Task: estimate the GGA-PBEsol result for tetragonal Ir2BaB2 (I4/mmm, tetragonal).
Answer: DOS within ~0.4 eV of E_F 0.278 states/eV per atom

Task: estimate the PBEsol+DMFT result for a 2D form of 2H-niobium(IV) telluride (P63/mmc, hexagonal) (1 monolayer).
Answer: highest long-lived on-site d-electron moment in the paramagnetic (PM) phase 0.355 μ_B, max. instantaneous d moment 1.761 μ_B and quasiparticle mass enhancement 1/Z 1.256